DFT results

Calculations on the (10-11) CdIn4Sb4Se surface (space group R3m, No. 160) with DFT-r2SCAN yield a surface energy of 0.53 J/m2.